Calculated properties

cubic perovskite SrTiO$_3$, substitutional nitrogen on the oxygen site, 1 in 24 by DFT-PBEsol -> substitution energy E$_{sub}$ 5.35 eV
Cd$_2$Zn$_2$S$_3$Se (space group P3m1, no. 156), substitutional bromine on the sulfur site (site 2 of 3), 1 in 12 by DFT (r2SCAN) -> substitution energy E$_{sub}$ 1.40 eV
indium gallium antimonide InGaSb$_2$ (space group P3m1, no. 156), substitutional selenium on the antimony site (site 5 of 6), 1 in 18 by MACE-MPA-0 (machine-learned potential) -> substitution energy E$_{sub}$ -0.65 eV
fluorite-type NbH$_2$ (space group Fm$\bar{3}$m, no. 225), substitutional carbon on the hydrogen site, 1 in 16 by LAK (remark: doubtful: it includes the strain energy of another functional's geometry) -> substitution energy E$_{sub}$ 1.55 eV
B$_5$P$_3$As$_2$ (space group Imm2, no. 44), substitutional germanium on the phosphorus site (site 2 of 2), 1 in 9 by PET-MAD-S 1.6 (machine-learned potential) -> substitution energy E$_{sub}$ 2.13 eV
Y4As2S3 (space group P-6m2), Hf substituting for Y (10-fold site), 1 in 12 by DFT-PBE (remark: doubtful: it includes the strain energy of another functional's geometry) -> substitution energy E$_{sub}$ 1.56 eV
magnesium zinc tin oxide MgZnSn$_2$O$_6$ (space group R3, no. 146), substitutional bismuth on the zinc site, 1 in 4 by DFT (r2SCAN) -> substitution energy E$_{sub}$ 3.33 eV
Cd$_4$Hg$_2$SSe$_5$ (space group P3m1, no. 156), substitutional iodine on the selenium site (site 2 of 5), 1 in 15 by PET-OMat-S (machine-learned potential) -> substitution energy E$_{sub}$ 0.31 eV
zinc-blende GeC, substitutional nitrogen on the carbon site, 1 in 16 by SevenNet-0 (machine-learned potential) -> substitution energy E$_{sub}$ -0.96 eV
chalcopyrite AgAlS2 (space group I-42d), Cu substituting for Ag, 1 in 8 by MACE-MPA-0 (machine-learned potential) -> substitution energy E$_{sub}$ 0.05 eV
silver bismuth oxide Ag$_2$BiO$_3$ (space group Pc, no. 7), substitutional palladium on the silver site (site 1 of 4), 1 in 8 by r²SCAN+D3(BJ) -> substitution energy E$_{sub}$ -0.30 eV
Mg$_5$Au intermetallic (space group R32, no. 155), substitutional platinum on the gold site, 1 in 4 by rVV10 (remark: doubtful: it includes the strain energy of another functional's geometry) -> substitution energy E$_{sub}$ -0.63 eV
LiPt$_7$ intermetallic (space group Fm$\bar{3}$m, no. 225), substitutional nickel on the platinum site (next to 2 Li and 10 Pt), 1 in 28 by PET-OMat-S (machine-learned potential) -> substitution energy E$_{sub}$ 0.10 eV
Pt$_4$S$_3$Se$_5$ (space group P3m1, no. 156), substitutional chlorine on the sulfur site (site 1 of 3), 1 in 9 by r²SCAN+D3(BJ) -> substitution energy E$_{sub}$ 0.62 eV
cadmium mercury sulfide CdHgS$_2$ (space group R3m, no. 160), substitutional selenium on the sulfur site (next to 3 Cd and 1 Hg), 1 in 14 by DFT (LDA) (remark: doubtful: it includes the strain energy of another functional's geometry) -> substitution energy E$_{sub}$ 0.27 eV
ilmenite-type LiNbO3 (space group R-3), N substituting for O, 1 in 24 by r²SCAN+D3(BJ) (remark: doubtful: it includes the strain energy of another functional's geometry) -> substitution energy E$_{sub}$ 5.37 eV
Ge$_7$Si (space group R3m, no. 160), substitutional phosphorus on the germanium site (site 3 of 7), 1 in 28 by DFT-PBEsol (remark: doubtful) -> substitution energy E$_{sub}$ 0.34 eV
scandium aluminum nitride Sc$_2$AlN$_3$ (space group Immm, no. 71), substitutional titanium on the scandium site, 1 in 10 by DFT-PBEsol -> substitution energy E$_{sub}$ 0.24 eV
gallium aluminum nitride Ga$_3$AlN$_4$ (space group Pm, no. 6), substitutional germanium on the aluminum site, 1 in 4 by DFT-PBEsol -> substitution energy E$_{sub}$ 4.09 eV
HgZnC$_2$O$_6$ (space group R$\bar{3}$, no. 148), substitutional silver on the mercury site, 1 in 4 by SevenNet-0 (machine-learned potential) -> substitution energy E$_{sub}$ 0.54 eV
cadmium telluride CdTe (space group C2, no. 5), substitutional aluminum on the cadmium site (site 2 of 2), under -1.5% of biaxial strain in the (10-10) plane, 1 in 12 by rVV10 (remark: doubtful: it includes the strain energy of another functional's geometry) -> substitution energy E$_{sub}$ 0.71 eV
W$_3$Ge$_2$Si$_4$ (space group C2/m, no. 12), substitutional antimony on the silicon site (next to 2 Ge, 3 Si and 5 W), 1 in 12 by r²SCAN+SOC (remark: doubtful: it includes the strain energy of another functional's geometry) -> substitution energy E$_{sub}$ 2.49 eV
scandium indium aluminum nitride Sc$_2$InAl$_3$N$_6$ (space group P31m, no. 157), substitutional germanium on the nitrogen site (next to 3 Al and 1 In), 1 in 18 by DFT-PBE (remark: doubtful: it includes the strain energy of another functional's geometry) -> substitution energy E$_{sub}$ 4.43 eV
tungsten molybdenum silicide W$_3$MoSi$_8$ (space group Pmmm, no. 47), substitutional nickel on the silicon site (next to 1 Mo, 5 Si and 4 W), 1 in 16 by PET-OMat-S (machine-learned potential) -> substitution energy E$_{sub}$ 1.34 eV